Task: estimate the r2SCAN meta-GGA result for orthorhombic CoTi2Zr in Cmcm, orthorhombic.
Answer: incompressibility 126 GPa

Q: What does r2SCAN+rVV10 give for tetragonal Ca4Sb2Te in I-42d, tetragonal?
A: The E_hull is 0.0 meV/atom, the cohesive energy of the solid is 3.86 eV atom⁻¹, the D_calc is 4.20 g cm⁻³ and the formation energy with SOC is -1.439 eV atom⁻¹.

Task: estimate the r2SCAN meta-GGA result for tetragonal Pd8Ge in I4/mmm, tetragonal.
Answer: electric field gradient (EFG) Vzz at germanium nuclei 0.74 ×10²¹ V/m², Ge-site field-gradient asymmetry parameter 0.00, absolute value of the nuclear quadrupole coupling constant of germanium 3.52 MHz and highest Ge NQR frequency 0.587 MHz

Task: estimate the r2SCAN meta-GGA result for monoclinic ordered Sc3SiSe0.5S1.5 in C2/m, monoclinic.
Answer: 3d-projected local density of states at the Fermi level per eV per scandium atom 0.49, 3p-projected local density of states at the Fermi level per eV per silicon atom 0.11, 4p-projected local density of states at the Fermi level per eV per selenium atom 0.064 and 3p-projected local density of states at the Fermi level per eV per sulfur atom 0.048

Task: estimate the r2SCAN meta-GGA result for scheelite-type MoRaO4.
Answer: first-neighbor distance r(Mo–O) 1.77 Å and first-neighbor distance r(Ra–O) 2.84 Å

Task: estimate the r2SCAN meta-GGA result for Ca5Ga2Ge5 in C2/m.
Answer: electric field gradient (EFG) Vzz at gallium nuclei 4.60 ×10²¹ V/m², Ga-site field-gradient asymmetry parameter 0.57, absolute value of the nuclear quadrupole coupling constant of gallium 19.0 MHz and highest Ga NQR frequency 10.0 MHz

Task: estimate the r2SCAN+rVV10 result for orthorhombic ordered Cs0.2K0.8Cl in Immm, orthorhombic.
Answer: mean Bader effective charge QB of Cs 0.84 e, mean Bader effective charge QB of K 0.86 e and mean Bader effective charge QB of Cl -0.85 e

Task: estimate the r2SCAN+rVV10 shifted to the HSE06 gap result for triclinic C13H10N4O in P-1, triclinic.
Answer: static refractive index n(0) 1.96, ion-clamped dielectric constant 3.83, RI at 589 nm 2.11, optical birefringence (λ → ∞) 0.835, birefringence Δn at 589 nm 1.114 and direct absorption onset at α = 1 μm⁻¹ 3.05 eV

Task: estimate the r2SCAN shifted to the HSE06 gap result for monoclinic BeCdSe2 in Cm, monoclinic.
Answer: refractive index at 589 nm for light polarized almost perpendicular to the bc plane 2.57, b-axis refractive index at 589 nm 2.57 and 589 nm refractive index for polarization 3° off the c-axis 2.66

Q: What does r2SCAN meta-GGA give for monoclinic Ag3Pt4 in Cm, monoclinic?
A: The theoretical band gap in the presence of spin-orbit coupling is 0.00 eV.

Q: What does r2SCAN+rVV10 give for trigonal SnLiCsBr6 in P312, trigonal?
A: The average Bader volume of Cs is 39.4 Å3, the average Bader volume of Li is 3.8 Å3, the average Bader volume of Sn is 14.6 Å3 and the average Bader volume of Br is 39.3 Å3.

Q: What does r2SCAN+rVV10 give for monoclinic Ba4SI4 in C2/m, monoclinic?
A: The DOS(EF) is 0.52 per eV per atom.

Q: What does r2SCAN meta-GGA give for monoclinic Pd6IrTa2 in C2/m, monoclinic?
A: The first-neighbor distance r(Ta–Pd) is 2.67 Å, the distance between nearest palladium atoms is 2.68 Å and the first-neighbor distance r(Ta–Ir) is 2.68 Å.

Q: What does r2SCAN meta-GGA give for KNd2NbO6 in C2/m?
A: The first-neighbor distance r(Nb–O) is 1.84 Å, the first-neighbor distance r(Nd–O) is 2.32 Å and the first-neighbor distance r(K–O) is 2.60 Å.

Task: estimate the r2SCAN meta-GGA result for tetragonal Cu3CoLa2Ge4 in P-4m2, tetragonal.
Answer: theoretical energy gap 0.00 eV

Q: What does r2SCAN meta-GGA give for KMoO3(IO3) in P21/c?
A: The first-neighbor distance r(Mo–O) is 1.71 Å, the first-neighbor distance r(I–O) is 1.78 Å and the first-neighbor distance r(K–O) is 2.77 Å.